First-principles data

At the hybrid DFT (HSE06) level, Bi5Pd2Ge3Sb5O30 [#149] shows a computed E_gap of 2.49 eV.
According to DFT (PBEsol), Zr3Os2AuSb3 [#44] has a density of 10.53 g/cc and an E_compound − E_competing phases of 16 meV per atom.
According to DFT (r2SCAN), RbGe3As3 [Pnma] has a density of 4.38 g/cc, an E_compound − E_competing phases of 10 meV per atom and an atomisation energy per atom of 3.25 eV/atom.
According to DFT (r2SCAN), Ti3TaFe2NiIrAs4 [#25] has an enthalpy of formation of -0.69 eV/atom.
According to r2SCAN, with independent particles, NbIr2B2 [#160] has a film extinction coefficient at 193 nm of 2.45, an optical constant n of the film at a wavelength of 193 nm of 1.75 and a layer thickness d (OD = 3, λ = 193 nm) of 43 nm.
According to Boltzmann equation in PET-MAD, on a structure that the potential relaxed and DFT didn't, Ba3Sr3Cu3Sn3SbSe16 [#161] (temperature: 300) has a MLIP-BTE fraction of phonon thermal conductivity arising from intermode tunneling at 300 K of 34.87 %, a proportion of heat-carrying phonon scattering due to 4-phonon interactions at 300 K (Peierls-Boltzmann equation, machine-learning force field) of 6.7 %, a mean free path above which phonons carry half of the heat at 300 K (Boltzmann transport, machine-learned potential) of 34.1 nm, a κ_lat (a axis, 300 K, MLIP-BTE) of 0.54 W m-1 K-1, a lattice thermal conductivity along the b axis at 300 K from the Boltzmann transport equation with a machine-learning potential of 0.54 W m-1 K-1 and a κ_L along c at 300 K (MLIP-BTE) of 0.64 W m-1 K-1.
According to DFT (r2SCAN), CdZnGeSe4 [#82] has a density of 5.25 g/cc, an E_compound − E_competing phases of 6 meV per atom and an atomisation energy per atom of 2.95 eV/atom.
According to AMSET without the carriers' screening of phonons (r2SCAN's bands fitted to HSE06's, with spin-orbit coupling), TlCuHfSe3 [Cmcm] (temperature: 600, bands: hse06, carriers: electrons, doping: 19) has an AMSET-calculated electron mobility μ_e at 600 K of 8 cm² V⁻¹ s⁻¹, an AMSET electron mobility along the second-best axis at 600 K of 1 cm² V⁻¹ s⁻¹, a polar optical phonon (POP) fraction of intrinsic electron scattering at 600 K of 98 %, a polar optical phonon scattering rate of electrons in the pure crystal at 600 K of 362.9 per ps, a μ_n from AMSET at 600 K and 10¹⁹ electrons/cm³ of 8 cm² V⁻¹ s⁻¹ and an electrical conductivity σ calculated with AMSET for 10¹⁹ cm⁻³ electron doping at 600 K of 12 S/cm.
At the DFT (r2SCAN) level, Gd2Mn2Ni6Cu9 [#166] shows a largest atom-resolved magnetic moment of 7.09 μB, a μ_0M of 0.00 T, a magnitude of the spin polarisation of the Fermi-level density of states of 0.00 % and a lowest energy among non-FM spin configurations, referenced to FM of -81.2 meV per magnetic atom.
At the DFT (r2SCAN) level, ThS (thorium monosulfide) [#194] shows a TD-DFT optical penetration depth δ_p at λ = 30.4 nm of 31.4 nm, a TD-DFT optical penetration depth δ_p at λ = 58.4 nm of 8.4 nm, a reflectivity at 30.4 nm (TDDFT) of 1.4 % and a reflectivity at 58.4 nm (TDDFT) of 12.6 %.
At the DFT (r2SCAN) level, Mg2InB2 [#194] shows a mean atomic volume of 14.5 Å3/atom.
At the Boltzmann equation in r2SCAN+rVV10 level, half-Heusler NbIrGe (temperature: 300, grain: 20) shows a r2SCAN BTE lattice thermal conductivity at 300 K, averaged over x, y and z of 33.23 W m-1 K-1, a r2SCAN BTE phonon thermal conductivity κ_ph in the direction of poorest heat conduction at 300 K of 33.23 W m-1 K-1, a κ_L anisotropy (max/min) at 300 K from the r²SCAN phonon BTE of 1.00, a mean relative phonon linewidth at 300 K (BTE, r2SCAN) of 0.23 %, an off-diagonal fraction κ_OD/κ_L at 300 K (BTE, r2SCAN) of 0.45 % and an average lattice thermal conductivity at 300 K for a grain size of 20 nm (r2SCAN+rVV10) of 8 W m-1 K-1.